PET-MAD-S 1.6 (machine-learned potential) gives InGaN2 (Pmc21) (+1.5% uniaxial strain along [010], other dimensions held) an E_strained − E_unstrained of 2.573 meV per atom and a σ_uniaxial (tensile > 0) of 4.089 GPa.

PET-OMAD-S (machine-learned potential) gives Hf3Ti2N5 (C2/m) (-0.75% biaxial strain in the (100) plane) an E_strained − E_unstrained of 1.852 meV per atom and a mean biaxial stress (tension positive) of -3.710 GPa.

PET-OMat-S (machine-learned potential) predicts that trigonal Mo2W (#164) ((0001) in-plane biaxial strain of +3.6%, no out-of-plane cell relaxation) has an E_strained − E_unstrained of 69.98 meV per atom and a mean biaxial stress (tension positive) of 18.07 GPa.

PET-MAD-S 1.6 (machine-learned potential) predicts that rhombohedral InGaSbBi (#160) (+3% biaxial strain parallel to (10-10)) has an E_strained − E_unstrained of 13.68 meV per atom and a mean biaxial stress (tension positive) of 2.117 GPa.

MACE-MPA-0 (machine-learned potential) predicts that rhombohedral ordered ZnS0.5Te0.5 (#160) (uniaxial ε_[0001] = +2.25%, ε⊥ = 0) has an E_strained − E_unstrained of 3.825 meV per atom and a σ_uniaxial (tensile > 0) of 2.163 GPa.

PET-OMat-S (machine-learned potential) gives hexagonal BiAgEu (#194) (+2% biaxial strain parallel to (0001)) an E_strained − E_unstrained of 7.250 meV per atom and a mean biaxial stress (tension positive) of 1.888 GPa.

DFT-LDA predicts that rhombohedral ordered In0.5Ga0.5Se (#160) (uniaxially strained by +1.5% along [1-100]) has an E_strained − E_unstrained of 1.295 meV per atom and a σ_uniaxial (tensile > 0) of 1.069 GPa.

GFN1-xTB (tight binding) predicts that trigonal ordered Sn0.25Si0.25Ge0.5 (#156) (+1% biaxial strain parallel to (0001)) has an E_strained − E_unstrained of 1.898 meV per atom and a mean biaxial stress (tension positive) of 1.190 GPa.

PET-MAD-S 1.6 (machine-learned potential) gives trigonal Al2GaInSb4 (#156) ((0001) in-plane biaxial strain of -3%, no out-of-plane cell relaxation) an E_strained − E_unstrained of 21.79 meV per atom and a mean biaxial stress (tension positive) of -4.019 GPa.

EAM (force field) predicts that orthorhombic ordered W0.5Mo0.5 (#65) (uniaxially strained by -1.6% along [001]) has an E_strained − E_unstrained of 4.662 meV per atom and a σ_uniaxial (tensile > 0) of -5.857 GPa.

PET-OMAD-S (machine-learned potential) gives a freestanding sheet of NbSSe (biaxially strained in plane by +0.5%) an E_strained − E_unstrained of 0.533 meV per atom and a mean normal membrane stress (tension positive) of 0.519 N/m.

MACE-MPA-0 (machine-learned potential) gives a freestanding sheet of HfSSe (uniaxial strain of +3.2% parallel to the shortest primitive vector, no Poisson relaxation) an E_strained − E_unstrained of 8.494 meV per atom and a uniaxial stress (tension positive) of 2.066 N/m.